Relaxed structures from a DFT study of the ligand transfer O* + BBr3 → O-BBr2* + Br*, which hands Br to a top Sn atom (originally bonded to 5 O) on bare rutile SnO2(110)

They can include metastable forms and reference structures, such as a clean host or a free molecule. Learned potentials proposed many of the starting structures, and made any amorphous part.

A slab (BBr3O96Sn48), relaxed in r2SCAN+rVV10 with the first 72 atoms held:
148
Lattice="11.7086 0 0 4.0184 10.9974 0 0 0 30" pbc="T T F"
O 7.163 0.916 6
O 9.784 2.749 6
O 12.405 4.582 6
O 3.318 6.415 6
O 5.939 8.248 6
O 8.56 10.081 6
Sn 5.852 0 7.164
Sn 8.473 1.833 7.164
Sn 11.095 3.666 7.164
Sn 13.716 5.498 7.164
Sn 4.628 7.331 7.164
Sn 7.25 9.164 7.164
O 9.682 0.104 7.285
O 4.644 1.728 7.286
O 12.303 1.937 7.285
O 7.265 3.561 7.286
O 3.216 3.77 7.285
O 9.886 5.394 7.286
O 5.837 5.603 7.285
O 12.507 7.226 7.286
O 8.458 7.436 7.285
O 3.42 9.059 7.286
O 11.079 9.269 7.285
O 6.041 10.892 7.286
Sn 11.706 0 7.57
Sn 2.619 1.833 7.57
Sn 5.24 3.666 7.57
Sn 7.861 5.498 7.57
Sn 10.482 7.331 7.57
Sn 13.104 9.164 7.57
O 7.163 0.916 8.616
O 9.784 2.749 8.616
O 12.405 4.582 8.616
O 3.318 6.415 8.616
O 5.939 8.248 8.616
O 8.56 10.08 8.616
O 11.706 0 9.556
O 2.619 1.833 9.556
O 5.24 3.666 9.556
O 7.861 5.499 9.556
O 10.482 7.332 9.556
O 13.103 9.165 9.556
Sn 7.163 0.916 10.634
Sn 9.784 2.749 10.634
Sn 12.405 4.582 10.634
Sn 3.317 6.415 10.634
Sn 5.939 8.248 10.634
Sn 8.56 10.081 10.634
O 9.226 0.756 10.745
O 5.099 1.077 10.744
O 11.847 2.589 10.745
O 7.72 2.91 10.744
O 2.76 4.421 10.745
O 10.341 4.743 10.744
O 5.381 6.254 10.745
O 12.962 6.576 10.744
O 8.002 8.087 10.745
O 3.875 8.409 10.744
O 10.623 9.92 10.745
O 6.496 10.242 10.744
Sn 1.308 0.916 10.898
Sn 3.929 2.749 10.898
Sn 6.551 4.582 10.898
Sn 9.172 6.415 10.898
Sn 11.793 8.248 10.898
Sn 14.414 10.081 10.898
O 11.706 0 12.166
O 2.619 1.833 12.166
O 5.24 3.666 12.166
O 7.861 5.498 12.166
O 10.482 7.331 12.166
O 13.104 9.164 12.166
O 7.162 0.949 12.716
O 3.287 6.427 12.715
O 5.926 8.271 12.709
O 8.543 10.101 12.709
O 9.78 2.781 12.753
O 12.376 4.596 12.753
Sn 5.847 0.014 13.96
Sn 8.483 1.849 14.017
Sn 13.697 5.495 14.016
Sn 4.616 7.342 13.96
Sn 7.241 9.176 13.978
O 9.64 0.17 14.109
O 12.254 2.007 14.102
Sn 11.083 3.681 14.068
O 3.169 3.832 14.11
O 5.79 5.669 14.095
O 8.41 7.504 14.103
O 11.033 9.335 14.095
Sn 11.694 0.027 14.246
O 4.666 1.681 14.174
Sn 2.598 1.854 14.246
O 7.301 3.514 14.177
Sn 5.229 3.681 14.239
O 9.914 5.353 14.182
Sn 7.847 5.516 14.24
O 12.539 7.177 14.177
Sn 10.471 7.351 14.24
O 3.456 9.022 14.174
Sn 13.093 9.18 14.239
O 6.072 10.848 14.171
O 7.161 0.883 15.301
O 3.349 6.405 15.301
O 5.948 8.232 15.311
O 8.572 10.067 15.311
O 9.817 2.705 15.424
O 12.435 4.536 15.424
O 5.172 3.748 16.25
O 13.049 9.257 16.25
O 11.665 0.134 16.269
O 2.507 1.917 16.27
O 7.796 5.572 16.251
O 10.436 7.418 16.25
Sn 7.127 0.906 17.275
Sn 3.339 6.446 17.275
Sn 5.938 8.254 17.29
Sn 8.554 10.083 17.29
Sn 9.648 2.807 17.447
O 7.625 2.859 17.437
O 10.374 4.696 17.352
Sn 12.398 4.729 17.447
O 13.042 6.647 17.435
O 5.102 1.039 17.488
O 3.909 8.393 17.488
O 6.534 10.187 17.521
O 9.137 0.825 17.588
O 2.726 4.529 17.586
O 7.954 8.156 17.643
Sn 1.337 0.876 17.719
Sn 3.915 2.787 17.683
Sn 6.516 4.605 17.699
O 5.34 6.347 17.666
Sn 9.165 6.425 17.666
Sn 11.783 8.288 17.699
O 10.552 9.991 17.666
Sn 14.384 10.108 17.683
O 11.776 2.691 18.278
O 2.693 1.765 18.848
O 7.905 5.443 18.838
O 10.521 7.269 18.838
O 4.055 10.904 18.848
O 5.225 3.673 18.872
O 13.103 9.178 18.871
B 11.649 2.875 19.747
Br 9.567 2.938 20.1
Br 12.314 4.848 20.099
Br 0.72 1.756 21.131

A slab (BBr3O96Sn48), relaxed in r2SCAN+rVV10 with the first 72 atoms held:
148
Lattice="11.7086 0 0 4.0184 10.9974 0 0 0 30" pbc="T T F"
O 7.163 0.916 6
O 9.784 2.749 6
O 12.405 4.582 6
O 3.318 6.415 6
O 5.939 8.248 6
O 8.56 10.081 6
Sn 5.852 0 7.164
Sn 8.473 1.833 7.164
Sn 11.095 3.666 7.164
Sn 13.716 5.498 7.164
Sn 4.628 7.331 7.164
Sn 7.25 9.164 7.164
O 9.682 0.104 7.285
O 4.644 1.728 7.286
O 12.303 1.937 7.285
O 7.265 3.561 7.286
O 3.216 3.77 7.285
O 9.886 5.394 7.286
O 5.837 5.603 7.285
O 12.507 7.226 7.286
O 8.458 7.436 7.285
O 3.42 9.059 7.286
O 11.079 9.269 7.285
O 6.041 10.892 7.286
Sn 11.706 0 7.57
Sn 2.619 1.833 7.57
Sn 5.24 3.666 7.57
Sn 7.861 5.498 7.57
Sn 10.482 7.331 7.57
Sn 13.104 9.164 7.57
O 7.163 0.916 8.616
O 9.784 2.749 8.616
O 12.405 4.582 8.616
O 3.318 6.415 8.616
O 5.939 8.248 8.616
O 8.56 10.08 8.616
O 11.706 0 9.556
O 2.619 1.833 9.556
O 5.24 3.666 9.556
O 7.861 5.499 9.556
O 10.482 7.332 9.556
O 13.103 9.165 9.556
Sn 7.163 0.916 10.634
Sn 9.784 2.749 10.634
Sn 12.405 4.582 10.634
Sn 3.317 6.415 10.634
Sn 5.939 8.248 10.634
Sn 8.56 10.081 10.634
O 9.226 0.756 10.745
O 5.099 1.077 10.744
O 11.847 2.589 10.745
O 7.72 2.91 10.744
O 2.76 4.421 10.745
O 10.341 4.743 10.744
O 5.381 6.254 10.745
O 12.962 6.576 10.744
O 8.002 8.087 10.745
O 3.875 8.409 10.744
O 10.623 9.92 10.745
O 6.496 10.242 10.744
Sn 1.308 0.916 10.898
Sn 3.929 2.749 10.898
Sn 6.551 4.582 10.898
Sn 9.172 6.415 10.898
Sn 11.793 8.248 10.898
Sn 14.414 10.081 10.898
O 11.706 0 12.166
O 2.619 1.833 12.166
O 5.24 3.666 12.166
O 7.861 5.498 12.166
O 10.482 7.331 12.166
O 13.104 9.164 12.166
O 7.161 0.917 12.717
O 9.788 2.755 12.717
O 12.41 4.589 12.727
O 3.309 6.413 12.727
O 5.932 8.246 12.717
O 8.56 10.083 12.717
Sn 5.851 0.001 13.985
Sn 8.474 1.835 13.977
Sn 11.099 3.671 13.993
Sn 13.715 5.499 14.018
Sn 4.621 7.329 13.993
Sn 7.247 9.164 13.977
O 9.641 0.163 14.133
O 4.683 1.672 14.141
O 12.264 1.994 14.14
O 7.305 3.506 14.139
O 3.178 3.824 14.148
O 9.923 5.34 14.146
O 5.797 5.659 14.14
O 8.417 7.494 14.133
O 3.457 9.007 14.146
O 11.038 9.327 14.136
O 6.079 10.836 14.139
Sn 11.705 0.002 14.249
Sn 2.618 1.833 14.249
Sn 5.241 3.666 14.249
Sn 7.859 5.501 14.249
O 12.544 7.174 14.155
Sn 10.48 7.333 14.246
Sn 13.103 9.167 14.246
O 7.164 0.916 15.326
O 9.78 2.741 15.319
O 12.397 4.575 15.349
O 3.327 6.42 15.349
O 5.948 8.248 15.319
O 8.56 10.079 15.326
O 11.7 0.01 16.267
O 2.623 1.815 16.267
O 5.255 3.656 16.267
O 7.854 5.509 16.268
O 10.46 7.355 16.263
O 13.089 9.193 16.263
Sn 7.159 0.919 17.308
Sn 9.777 2.745 17.297
Sn 5.945 8.253 17.297
Sn 8.559 10.086 17.308
Sn 12.403 4.58 17.352
Sn 3.32 6.417 17.351
O 2.727 4.469 17.525
O 12.994 6.531 17.547
O 9.181 0.808 17.613
O 5.135 1.025 17.605
O 11.791 2.633 17.602
O 7.755 2.854 17.601
O 10.36 4.684 17.555
O 5.359 6.323 17.602
O 7.969 8.149 17.613
O 3.924 8.371 17.554
O 10.582 9.979 17.62
O 6.536 10.189 17.601
Sn 1.303 0.917 17.713
Sn 3.924 2.757 17.706
Sn 6.551 4.587 17.713
Sn 9.173 6.413 17.713
Sn 11.792 8.25 17.684
Sn 14.416 10.079 17.713
O 2.608 1.849 18.882
O 5.229 3.682 18.882
O 7.867 5.495 18.889
O 10.509 7.311 18.878
O 13.114 9.133 18.878
O 4.018 10.99 18.889
Br 12.349 4.568 20.335
Br 3.347 6.467 20.337
B 13.205 6.226 20.824
Br 12.332 7.47 21.895

A slab (BBr3O96Sn48), relaxed in r2SCAN+rVV10 with the first 72 atoms held:
148
Lattice="11.7086 0 0 4.0184 10.9974 0 0 0 30" pbc="T T F"
O 7.163 0.916 6
O 9.784 2.749 6
O 12.405 4.582 6
O 3.318 6.415 6
O 5.939 8.248 6
O 8.56 10.081 6
Sn 5.852 0 7.164
Sn 8.473 1.833 7.164
Sn 11.095 3.666 7.164
Sn 13.716 5.498 7.164
Sn 4.628 7.331 7.164
Sn 7.25 9.164 7.164
O 9.682 0.104 7.285
O 4.644 1.728 7.286
O 12.303 1.937 7.285
O 7.265 3.561 7.286
O 3.216 3.77 7.285
O 9.886 5.394 7.286
O 5.837 5.603 7.285
O 12.507 7.226 7.286
O 8.458 7.436 7.285
O 3.42 9.059 7.286
O 11.079 9.269 7.285
O 6.041 10.892 7.286
Sn 11.706 0 7.57
Sn 2.619 1.833 7.57
Sn 5.24 3.666 7.57
Sn 7.861 5.498 7.57
Sn 10.482 7.331 7.57
Sn 13.104 9.164 7.57
O 7.163 0.916 8.616
O 9.784 2.749 8.616
O 12.405 4.582 8.616
O 3.318 6.415 8.616
O 5.939 8.248 8.616
O 8.56 10.08 8.616
O 11.706 0 9.556
O 2.619 1.833 9.556
O 5.24 3.666 9.556
O 7.861 5.499 9.556
O 10.482 7.332 9.556
O 13.103 9.165 9.556
Sn 7.163 0.916 10.634
Sn 9.784 2.749 10.634
Sn 12.405 4.582 10.634
Sn 3.317 6.415 10.634
Sn 5.939 8.248 10.634
Sn 8.56 10.081 10.634
O 9.226 0.756 10.745
O 5.099 1.077 10.744
O 11.847 2.589 10.745
O 7.72 2.91 10.744
O 2.76 4.421 10.745
O 10.341 4.743 10.744
O 5.381 6.254 10.745
O 12.962 6.576 10.744
O 8.002 8.087 10.745
O 3.875 8.409 10.744
O 10.623 9.92 10.745
O 6.496 10.242 10.744
Sn 1.308 0.916 10.898
Sn 3.929 2.749 10.898
Sn 6.551 4.582 10.898
Sn 9.172 6.415 10.898
Sn 11.793 8.248 10.898
Sn 14.414 10.081 10.898
O 11.706 0 12.166
O 2.619 1.833 12.166
O 5.24 3.666 12.166
O 7.861 5.498 12.166
O 10.482 7.331 12.166
O 13.104 9.164 12.166
O 7.135 0.927 12.715
O 9.818 2.763 12.724
O 3.292 6.388 12.724
O 5.938 8.278 12.715
O 8.545 10.102 12.733
O 12.411 4.574 12.753
Sn 8.479 1.84 13.949
Sn 4.619 7.329 13.949
Sn 7.254 9.17 14.014
Sn 9.864 10.995 14.014
O 9.635 0.159 14.097
O 7.31 3.513 14.122
Sn 11.11 3.684 14.062
Sn 13.693 5.491 14.062
O 5.802 5.666 14.097
O 8.416 7.496 14.127
O 3.45 9.001 14.122
O 11.037 9.329 14.127
O 4.671 1.68 14.19
Sn 2.615 1.839 14.245
O 12.274 1.986 14.184
Sn 5.253 3.681 14.213
O 3.18 3.814 14.184
O 9.919 5.346 14.159
O 12.541 7.18 14.159
O 6.077 10.85 14.19
Sn 15.706 10.991 14.213
Sn 7.859 5.507 14.251
Sn 10.478 7.337 14.253
Sn 13.096 9.169 14.251
O 7.186 0.921 15.309
O 9.766 2.718 15.315
O 3.353 6.421 15.315
O 5.926 8.228 15.309
O 12.407 4.579 15.437
O 8.568 10.069 15.371
O 5.307 3.726 16.219
O 15.644 10.956 16.219
O 2.61 1.846 16.336
O 7.821 5.539 16.269
O 10.45 7.378 16.265
O 13.079 9.217 16.269
Sn 7.17 0.927 17.288
Sn 9.781 2.746 17.297
Sn 3.321 6.416 17.297
Sn 5.926 8.245 17.288
Sn 8.554 10.09 17.391
Sn 1.213 0.866 17.531
O 5.127 1.079 17.459
O 11.807 2.585 17.496
Sn 4.01 2.821 17.533
O 2.778 4.458 17.494
Sn 12.388 4.607 17.545
O 10.315 4.674 17.472
O 13.036 6.577 17.469
O 6.485 10.216 17.459
O 9.189 0.817 17.631
O 7.75 2.86 17.586
O 5.337 6.311 17.63
O 7.925 8.15 17.619
O 3.912 8.363 17.586
O 10.592 10.015 17.619
Sn 6.574 4.604 17.738
Sn 9.168 6.417 17.704
Sn 11.793 8.253 17.703
Sn 14.386 10.066 17.739
O 2.724 1.682 18.949
O 5.235 3.616 18.852
O 7.871 5.511 18.904
O 10.463 7.36 18.864
O 13.089 9.159 18.904
O 4.065 10.985 18.852
B 3.073 1.163 20.119
Br 12.422 4.57 20.056
Br 8.264 10.51 20.169
Br 2.601 1.778 21.834

A slab (BBr3O96Sn48), relaxed in r2SCAN+rVV10 with the first 72 atoms held:
148
Lattice="11.7086 0 0 4.0184 10.9974 0 0 0 30" pbc="T T F"
O 7.163 0.916 6
O 9.784 2.749 6
O 12.405 4.582 6
O 3.318 6.415 6
O 5.939 8.248 6
O 8.56 10.081 6
Sn 5.852 0 7.164
Sn 8.473 1.833 7.164
Sn 11.095 3.666 7.164
Sn 13.716 5.498 7.164
Sn 4.628 7.331 7.164
Sn 7.25 9.164 7.164
O 9.682 0.104 7.285
O 4.644 1.728 7.286
O 12.303 1.937 7.285
O 7.265 3.561 7.286
O 3.216 3.77 7.285
O 9.886 5.394 7.286
O 5.837 5.603 7.285
O 12.507 7.226 7.286
O 8.458 7.436 7.285
O 3.42 9.059 7.286
O 11.079 9.269 7.285
O 6.041 10.892 7.286
Sn 11.706 0 7.57
Sn 2.619 1.833 7.57
Sn 5.24 3.666 7.57
Sn 7.861 5.498 7.57
Sn 10.482 7.331 7.57
Sn 13.104 9.164 7.57
O 7.163 0.916 8.616
O 9.784 2.749 8.616
O 12.405 4.582 8.616
O 3.318 6.415 8.616
O 5.939 8.248 8.616
O 8.56 10.08 8.616
O 11.706 0 9.556
O 2.619 1.833 9.556
O 5.24 3.666 9.556
O 7.861 5.499 9.556
O 10.482 7.332 9.556
O 13.103 9.165 9.556
Sn 7.163 0.916 10.634
Sn 9.784 2.749 10.634
Sn 12.405 4.582 10.634
Sn 3.317 6.415 10.634
Sn 5.939 8.248 10.634
Sn 8.56 10.081 10.634
O 9.226 0.756 10.745
O 5.099 1.077 10.744
O 11.847 2.589 10.745
O 7.72 2.91 10.744
O 2.76 4.421 10.745
O 10.341 4.743 10.744
O 5.381 6.254 10.745
O 12.962 6.576 10.744
O 8.002 8.087 10.745
O 3.875 8.409 10.744
O 10.623 9.92 10.745
O 6.496 10.242 10.744
Sn 1.308 0.916 10.898
Sn 3.929 2.749 10.898
Sn 6.551 4.582 10.898
Sn 9.172 6.415 10.898
Sn 11.793 8.248 10.898
Sn 14.414 10.081 10.898
O 11.706 0 12.166
O 2.619 1.833 12.166
O 5.24 3.666 12.166
O 7.861 5.498 12.166
O 10.482 7.331 12.166
O 13.104 9.164 12.166
O 7.188 0.907 12.715
O 9.822 2.749 12.74
O 3.289 6.406 12.725
O 5.934 8.257 12.714
O 8.55 10.085 12.717
O 12.407 4.556 12.758
Sn 5.856 0.001 13.973
Sn 8.492 1.842 13.992
Sn 4.622 7.32 13.961
Sn 7.25 9.16 13.988
O 4.693 1.671 14.101
O 7.309 3.507 14.124
Sn 11.107 3.675 14.089
O 3.191 3.824 14.15
Sn 13.695 5.481 14.06
O 5.799 5.657 14.134
O 12.536 7.169 14.128
O 8.414 7.493 14.135
O 11.033 9.323 14.125
O 9.656 0.151 14.177
Sn 2.635 1.838 14.215
O 12.272 1.97 14.207
O 9.918 5.343 14.152
Sn 7.862 5.495 14.25
O 3.461 9.011 14.154
Sn 13.094 9.151 14.212
O 6.074 10.833 14.158
Sn 4.019 10.99 14.236
Sn 5.252 3.662 14.25
Sn 10.479 7.326 14.256
O 7.146 0.921 15.308
O 3.34 6.452 15.317
O 5.931 8.249 15.32
O 8.551 10.089 15.332
O 9.755 2.742 15.362
O 12.409 4.586 15.439
O 2.727 1.793 16.215
O 13.065 9.123 16.215
O 5.299 3.625 16.268
O 7.83 5.519 16.268
O 10.452 7.358 16.271
O 4.057 10.924 16.324
Sn 7.154 0.902 17.287
Sn 3.325 6.42 17.3
Sn 5.955 8.228 17.297
Sn 8.558 10.08 17.317
O 9.194 0.745 17.426
O 11.821 2.563 17.437
Sn 9.788 2.727 17.379
O 2.801 4.477 17.42
Sn 1.386 0.97 17.53
O 10.35 4.661 17.513
O 13.042 6.582 17.478
Sn 14.338 10.021 17.543
O 5.131 1.011 17.627
O 7.751 2.809 17.63
Sn 12.426 4.578 17.556
O 5.341 6.317 17.608
O 7.963 8.152 17.616
O 3.932 8.396 17.634
O 10.588 9.965 17.591
O 6.497 10.187 17.629
Sn 3.955 2.779 17.723
Sn 6.564 4.568 17.717
Sn 9.184 6.381 17.709
Sn 11.783 8.216 17.724
O 2.594 1.816 18.828
O 13.113 9.212 18.848
O 11.611 0.117 18.944
O 5.253 3.674 18.902
O 7.864 5.489 18.885
O 10.469 7.326 18.886
B 11.283 0.656 20.119
Br 12.601 4.65 20.064
Br 9.934 2.117 20.213
Br 0.327 0.142 21.774

A slab (BBr3O96Sn48), relaxed in r2SCAN+rVV10 with the first 72 atoms held:
148
Lattice="11.7086 0 0 4.0184 10.9974 0 0 0 30" pbc="T T F"
O 7.163 0.916 6
O 9.784 2.749 6
O 12.405 4.582 6
O 3.318 6.415 6
O 5.939 8.248 6
O 8.56 10.081 6
Sn 5.852 0 7.164
Sn 8.473 1.833 7.164
Sn 11.095 3.666 7.164
Sn 13.716 5.498 7.164
Sn 4.628 7.331 7.164
Sn 7.25 9.164 7.164
O 9.682 0.104 7.285
O 4.644 1.728 7.286
O 12.303 1.937 7.285
O 7.265 3.561 7.286
O 3.216 3.77 7.285
O 9.886 5.394 7.286
O 5.837 5.603 7.285
O 12.507 7.226 7.286
O 8.458 7.436 7.285
O 3.42 9.059 7.286
O 11.079 9.269 7.285
O 6.041 10.892 7.286
Sn 11.706 0 7.57
Sn 2.619 1.833 7.57
Sn 5.24 3.666 7.57
Sn 7.861 5.498 7.57
Sn 10.482 7.331 7.57
Sn 13.104 9.164 7.57
O 7.163 0.916 8.616
O 9.784 2.749 8.616
O 12.405 4.582 8.616
O 3.318 6.415 8.616
O 5.939 8.248 8.616
O 8.56 10.08 8.616
O 11.706 0 9.556
O 2.619 1.833 9.556
O 5.24 3.666 9.556
O 7.861 5.499 9.556
O 10.482 7.332 9.556
O 13.103 9.165 9.556
Sn 7.163 0.916 10.634
Sn 9.784 2.749 10.634
Sn 12.405 4.582 10.634
Sn 3.317 6.415 10.634
Sn 5.939 8.248 10.634
Sn 8.56 10.081 10.634
O 9.226 0.756 10.745
O 5.099 1.077 10.744
O 11.847 2.589 10.745
O 7.72 2.91 10.744
O 2.76 4.421 10.745
O 10.341 4.743 10.744
O 5.381 6.254 10.745
O 12.962 6.576 10.744
O 8.002 8.087 10.745
O 3.875 8.409 10.744
O 10.623 9.92 10.745
O 6.496 10.242 10.744
Sn 1.308 0.916 10.898
Sn 3.929 2.749 10.898
Sn 6.551 4.582 10.898
Sn 9.172 6.415 10.898
Sn 11.793 8.248 10.898
Sn 14.414 10.081 10.898
O 11.706 0 12.166
O 2.619 1.833 12.166
O 5.24 3.666 12.166
O 7.861 5.498 12.166
O 10.482 7.331 12.166
O 13.104 9.164 12.166
O 7.135 0.928 12.715
O 9.818 2.763 12.724
O 3.292 6.388 12.724
O 5.938 8.278 12.715
O 8.545 10.102 12.733
O 12.411 4.574 12.753
Sn 8.479 1.84 13.949
Sn 4.619 7.329 13.949
Sn 7.254 9.17 14.014
Sn 9.864 10.995 14.014
O 9.635 0.159 14.097
O 7.31 3.513 14.122
Sn 11.11 3.684 14.062
Sn 13.693 5.491 14.062
O 5.802 5.666 14.097
O 8.416 7.497 14.127
O 3.45 9.001 14.122
O 11.037 9.329 14.127
O 4.671 1.68 14.19
Sn 2.615 1.839 14.245
O 12.274 1.986 14.184
Sn 5.253 3.681 14.213
O 3.18 3.814 14.184
O 9.919 5.346 14.159
O 12.541 7.18 14.159
O 6.077 10.85 14.19
Sn 15.706 10.991 14.213
Sn 7.859 5.507 14.251
Sn 10.478 7.337 14.253
Sn 13.096 9.169 14.251
O 7.186 0.921 15.309
O 9.766 2.718 15.315
O 3.353 6.421 15.315
O 5.926 8.228 15.309
O 12.407 4.579 15.437
O 8.568 10.069 15.371
O 5.306 3.727 16.219
O 15.644 10.956 16.219
O 2.61 1.846 16.336
O 7.82 5.54 16.269
O 10.449 7.379 16.265
O 13.079 9.217 16.269
Sn 7.169 0.927 17.288
Sn 9.781 2.747 17.297
Sn 3.321 6.416 17.297
Sn 5.926 8.246 17.288
Sn 8.554 10.09 17.391
Sn 1.213 0.866 17.532
O 5.127 1.078 17.458
O 11.806 2.585 17.497
Sn 4.01 2.821 17.533
O 2.778 4.458 17.495
Sn 12.388 4.607 17.545
O 10.315 4.674 17.471
O 13.036 6.577 17.469
O 6.485 10.216 17.46
O 9.189 0.817 17.631
O 7.75 2.86 17.585
O 5.337 6.311 17.631
O 7.925 8.15 17.62
O 3.912 8.363 17.585
O 10.591 10.015 17.619
Sn 6.574 4.603 17.738
Sn 9.167 6.417 17.704
Sn 11.793 8.253 17.703
Sn 14.386 10.066 17.739
O 2.724 1.682 18.949
O 5.235 3.616 18.852
O 7.871 5.51 18.904
O 10.463 7.36 18.864
O 13.089 9.159 18.904
O 4.065 10.985 18.852
B 3.077 1.166 20.119
Br 12.421 4.57 20.056
Br 8.264 10.511 20.17
Br 2.611 1.786 21.834

A slab (BBr3O96Sn48), relaxed in r2SCAN+rVV10 with the first 72 atoms held:
148
Lattice="11.7086 0 0 4.0184 10.9974 0 0 0 30" pbc="T T F"
O 7.163 0.916 6
O 9.784 2.749 6
O 12.405 4.582 6
O 3.318 6.415 6
O 5.939 8.248 6
O 8.56 10.081 6
Sn 5.852 0 7.164
Sn 8.473 1.833 7.164
Sn 11.095 3.666 7.164
Sn 13.716 5.498 7.164
Sn 4.628 7.331 7.164
Sn 7.25 9.164 7.164
O 9.682 0.104 7.285
O 4.644 1.728 7.286
O 12.303 1.937 7.285
O 7.265 3.561 7.286
O 3.216 3.77 7.285
O 9.886 5.394 7.286
O 5.837 5.603 7.285
O 12.507 7.226 7.286
O 8.458 7.436 7.285
O 3.42 9.059 7.286
O 11.079 9.269 7.285
O 6.041 10.892 7.286
Sn 11.706 0 7.57
Sn 2.619 1.833 7.57
Sn 5.24 3.666 7.57
Sn 7.861 5.498 7.57
Sn 10.482 7.331 7.57
Sn 13.104 9.164 7.57
O 7.163 0.916 8.616
O 9.784 2.749 8.616
O 12.405 4.582 8.616
O 3.318 6.415 8.616
O 5.939 8.248 8.616
O 8.56 10.08 8.616
O 11.706 0 9.556
O 2.619 1.833 9.556
O 5.24 3.666 9.556
O 7.861 5.499 9.556
O 10.482 7.332 9.556
O 13.103 9.165 9.556
Sn 7.163 0.916 10.634
Sn 9.784 2.749 10.634
Sn 12.405 4.582 10.634
Sn 3.317 6.415 10.634
Sn 5.939 8.248 10.634
Sn 8.56 10.081 10.634
O 9.226 0.756 10.745
O 5.099 1.077 10.744
O 11.847 2.589 10.745
O 7.72 2.91 10.744
O 2.76 4.421 10.745
O 10.341 4.743 10.744
O 5.381 6.254 10.745
O 12.962 6.576 10.744
O 8.002 8.087 10.745
O 3.875 8.409 10.744
O 10.623 9.92 10.745
O 6.496 10.242 10.744
Sn 1.308 0.916 10.898
Sn 3.929 2.749 10.898
Sn 6.551 4.582 10.898
Sn 9.172 6.415 10.898
Sn 11.793 8.248 10.898
Sn 14.414 10.081 10.898
O 11.706 0 12.166
O 2.619 1.833 12.166
O 5.24 3.666 12.166
O 7.861 5.498 12.166
O 10.482 7.331 12.166
O 13.104 9.164 12.166
O 7.16 0.946 12.713
O 3.279 6.42 12.716
O 5.926 8.272 12.706
O 8.542 10.102 12.71
O 9.789 2.787 12.753
O 12.381 4.598 12.767
Sn 4.615 7.34 13.947
Sn 5.847 0.014 13.961
Sn 8.482 1.851 14.001
Sn 13.692 5.492 14.049
Sn 7.241 9.174 13.976
O 9.639 0.173 14.101
O 12.256 2.006 14.111
Sn 11.093 3.687 14.084
O 3.167 3.828 14.12
O 5.794 5.668 14.092
O 8.409 7.503 14.101
O 11.031 9.336 14.093
Sn 11.691 0.028 14.242
O 4.668 1.68 14.169
Sn 2.6 1.85 14.243
O 7.301 3.513 14.172
Sn 5.229 3.682 14.239
O 9.913 5.353 14.186
Sn 7.848 5.515 14.238
O 12.54 7.182 14.179
Sn 10.472 7.349 14.239
O 3.456 9.025 14.177
Sn 13.092 9.183 14.239
O 6.068 10.844 14.172
O 7.161 0.887 15.302
O 3.374 6.404 15.29
O 5.951 8.229 15.305
O 8.571 10.066 15.31
O 9.808 2.698 15.41
O 12.419 4.539 15.472
O 5.182 3.734 16.249
O 10.425 7.416 16.247
O 13.032 9.302 16.246
O 11.65 0.141 16.271
O 2.518 1.887 16.264
O 7.801 5.557 16.252
Sn 7.114 0.903 17.277
Sn 3.351 6.452 17.263
O 13.06 6.705 17.307
Sn 5.94 8.252 17.283
Sn 8.56 10.07 17.287
Sn 9.625 2.804 17.412
O 7.613 2.856 17.443
O 10.38 4.667 17.387
O 5.087 1.032 17.514
O 2.741 4.54 17.505
Sn 12.403 4.815 17.537
O 3.914 8.396 17.463
O 6.544 10.18 17.525
O 9.122 0.829 17.627
O 7.952 8.146 17.644
Sn 1.336 0.848 17.697
Sn 3.893 2.793 17.68
Sn 6.505 4.601 17.7
O 5.347 6.349 17.673
Sn 9.162 6.412 17.663
Sn 11.785 8.291 17.693
O 10.551 9.988 17.668
Sn 14.378 10.102 17.683
O 11.581 2.488 18.354
O 2.621 1.816 18.84
O 7.912 5.415 18.838
O 10.517 7.269 18.821
O 5.213 3.666 18.871
O 13.102 9.175 18.872
O 4.083 10.841 18.852
B 11.345 2.399 19.721
Br 12.556 5.074 20.04
Br 9.489 2.943 20.178
Br 0.65 1.743 21.168
